First-principles data

Formula; Case; Theory; Remark; Result
the reaction SiHF3* → SiF3* + H* on Si-terminated hexagonal MoSi2(10-11); -; RPBE//rev-vdW-DF2; the saddle is mainly another motion than the bond's breaking; "activation barrier from the adsorbed reactant 0.71 eV; energy of the transition state relative to the gas-phase reactant 0.78 eV"
the reaction RhCp(CO)2* → RhCp(CO)* + CO* on Rh(111) precovered with 1.3 (Cp) per nm²; 1.57 nm² cell; r²SCAN+rVV10//rev-vdW-DF2; "the same calculation in rev-vdW-DF2 missed its lab check on clean surfaces' barriers; it may split as it lands; the slab's lower magnetic state isn't used"; activation barrier from the adsorbed reactant 0.11 eV
fragmentation of surface-bound Al(N(CH3)2)(acac) into Al(N(CH3)2) and acetylacetonate adsorbates on IrAl(110) terminated by aluminum and iridium; acac: acetylacetonate; optB88-vdW//rev-vdW-DF2; "the same calculation in rev-vdW-DF2 missed its lab check; the saddle has no imaginary mode on a rigid slab; the surface itself rearranges; a much lower path may exist; DFT didn't follow the whole path"; activation barrier from the adsorbed reactant 1.70 eV
decomposition of adsorbed CHC to adsorbed CH and adsorbed atomic carbon on Si-terminated Mo5Si3(110); -; optB88-vdW//rev-vdW-DF2; "the same calculation in rev-vdW-DF2 missed its lab check; the barrier may be far too high, as the path may not begin at the reactant's lowest pose"; activation barrier from the adsorbed reactant 1.73 eV
Ta(HI)(NH)I(ads) → Ta(NH)I(ads) + HI(ads) on ε-TaN(10-11) (N termination); -; RPBE//rev-vdW-DF2; -; activation barrier from the adsorbed reactant 0.21 eV
elementary step SiF4* + * → SiF3* + F* on NbSi2(10-12) with Si termination; -; RPBE//rev-vdW-DF2; -; "activation barrier from the adsorbed reactant 0.88 eV; energy of the transition state relative to the gas-phase reactant 0.96 eV"
breakdown of AlH2(CH3) already adsorbed on Al/Ni-terminated NiAl(110) into AlH2* and CH3*; -; r²SCAN+rVV10//rev-vdW-DF2; the same calculation in rev-vdW-DF2 missed its lab check; "activation barrier from the adsorbed reactant 0.85 eV; energy of the transition state relative to the gas-phase reactant -1.71 eV"
elementary step CH2NH* → CHNH* + H* on the Si-terminated (011) surface of PtSi (axes b < a < c); -; RPBE//rev-vdW-DF2; -; "activation barrier from the adsorbed reactant 1.29 eV; energy of the transition state relative to the gas-phase reactant -0.19 eV"
the reaction CH3C(CH3)N* → CH3C(CH2)N* + H* on Ni(111); -; r²SCAN+rVV10//rev-vdW-DF2; the same calculation in rev-vdW-DF2 missed its lab check; activation barrier from the adsorbed reactant 0.87 eV
surface reaction Al(CH3)3I_ads → Al(CH3)3_ads + I_ads on single-crystal Mo(110); -; RPBE//rev-vdW-DF2; "an adsorbate has partly split; a pose with a barely broken bond is lower; further bonds break past the saddle"; activation barrier from the adsorbed reactant 0.10 eV
breakdown of CH2CO already adsorbed on ruthenium (10-15) into CH2* and CO*; -; optB88-vdW//rev-vdW-DF2; "the same calculation in rev-vdW-DF2 missed its lab check; the saddle is mainly another motion than the bond's breaking"; "activation barrier from the adsorbed reactant 0.67 eV; energy of the transition state relative to the gas-phase reactant -1.61 eV"
surface reaction CH3CC* → CH2CC* + H* on the Ni-terminated δ-Ni2Si(100) surface (axes b < a < c); -; optB88-vdW//rev-vdW-DF2; the same calculation in rev-vdW-DF2 missed its lab check; activation barrier from the adsorbed reactant 1.00 eV
IrCl* → Ir* + Cl* on Si-precovered Ir(111) (16.5 Si/nm²); 1.03 nm² cell; RPBE//rev-vdW-DF2; "the surface itself rearranges; the layer rearranges into a lower form than its reference; an adsorbed state may be short-lived; the layer has a lower arrangement that the search missed; the saddle has no imaginary mode on a rigid slab; counts from the reactant's rearranged layer; the top may be too high, as its layer is in a higher form than the reactant's; the layer is metastable"; activation barrier from the adsorbed reactant 0.40 eV
the reaction CH3CH* → CH3* + CH* on Si-terminated CoSi2(111); -; optB88-vdW//rev-vdW-DF2; the same calculation in rev-vdW-DF2 missed its lab check; activation barrier from the adsorbed reactant 2.07 eV
surface reaction AlHCl_ads → AlCl_ads + H_ads on single-crystal Co(0001); -; r²SCAN+rVV10//rev-vdW-DF2; "the same calculation in rev-vdW-DF2 missed its lab check; the saddle is mainly another motion than the bond's breaking"; activation barrier from the adsorbed reactant 0.21 eV
cyclo[C(CHCH2)CCCHCH]* -> cyclo[C(CHCH)CCCHCH]* + H* on Si-terminated NiSi2(111); -; optB88-vdW//rev-vdW-DF2; the same calculation in rev-vdW-DF2 missed its lab check; activation barrier from the adsorbed reactant 1.22 eV
splitting of AlH(CH3)Br* into AlHBr* and CH3* on Al-terminated γ-TiAl(110); -; optB88-vdW//rev-vdW-DF2; the same calculation in rev-vdW-DF2 missed its lab check; "activation barrier from the adsorbed reactant 0.41 eV; energy of the transition state relative to the gas-phase reactant -1.40 eV"
CH3C(C)CH* → CH3CC* + CH* on Si-terminated TaSi2(10-12); -; optB88-vdW//rev-vdW-DF2; the same calculation in rev-vdW-DF2 missed its lab check; activation barrier from the adsorbed reactant 1.69 eV
CH3N(CH3)CH2CHCH2* → N(CH3)2* + CH2CHCH2* on Al-terminated θ-CuAl2(001); -; rev-vdW-DF2; this method missed its lab check; "activation barrier from the adsorbed reactant 0.91 eV; energy of the transition state relative to the gas-phase reactant -1.02 eV"
CCN* → CN* + C* on the Si-terminated (011) surface of MnP-type RhSi (b < a < c); -; RPBE//rev-vdW-DF2; -; activation barrier from the adsorbed reactant 1.93 eV
elementary step CO2* + * → CO* + O* on Al3Ta(110) with Al termination; -; optB88-vdW//rev-vdW-DF2; "the same calculation in rev-vdW-DF2 missed its lab check; the saddle has no imaginary mode on a rigid slab"; "activation barrier from the adsorbed reactant 0.15 eV; energy of the transition state relative to the gas-phase reactant -0.88 eV"
reaction Mo(NH2)Cp2* → MoCp2(NH)* + H* on Mo/N-terminated β-Mo2N(001); -; RPBE//rev-vdW-DF2; -; activation barrier from the adsorbed reactant 1.17 eV
the reaction Al(N(CH3)2)3* → Al(N(CH3)2)2* + N(CH3)2* on Al-terminated Al3Ti(110); -; rev-vdW-DF2; "this method missed its lab check; the saddle has no imaginary mode on a rigid slab; the barrier may be too low, as DFT didn't follow the whole path"; "activation barrier from the adsorbed reactant 0.67 eV; energy of the transition state relative to the gas-phase reactant -2.00 eV"
elementary step CH2CHC* + * → CHCHC* + H* on RuAl(100) with Al termination; -; rev-vdW-DF2; this method missed its lab check; activation barrier from the adsorbed reactant 1.23 eV
reaction SiH2I* → SiHI* + H* on Si-terminated ZrSi2(021) (axes c < a < b); -; optB88-vdW//rev-vdW-DF2; the same calculation in rev-vdW-DF2 missed its lab check; activation barrier from the adsorbed reactant 0.59 eV
elementary step CH2OH* → HCHO* + H* at the Al/Co-terminated (110) surface of CoAl; -; optB88-vdW//rev-vdW-DF2; the same calculation in rev-vdW-DF2 missed its lab check; activation barrier from the adsorbed reactant 0.62 eV
the reaction SiHF* → SiF* + H* on Si-terminated C49-TiSi2(021) (axes a < c < b); -; optB88-vdW//rev-vdW-DF2; the same calculation in rev-vdW-DF2 missed its lab check; activation barrier from the adsorbed reactant 0.36 eV
the reaction CH3CHOH* → CH3CHO* + H* on Cu(111); -; r²SCAN+rVV10//rev-vdW-DF2; the same calculation in rev-vdW-DF2 missed its lab check; activation barrier from the adsorbed reactant 0.84 eV
the reaction Ti(cyclo[CCHCHCHCH])Cl3* → TiCl3* + cyclo[CCHCHCHCH]* on N/Ti-terminated TiN(100); -; rev-vdW-DF2; "this method missed its lab check; close to its periodic image, so may depend on the cell's size"; activation barrier from the adsorbed reactant 1.99 eV
elementary step CH2CH* → C2H2* + H* at the Hf/N-terminated (100) surface of HfN; -; r²SCAN+rVV10//rev-vdW-DF2; "the same calculation in rev-vdW-DF2 missed its lab check; the program warned about an electronic state"; activation barrier from the adsorbed reactant 0.88 eV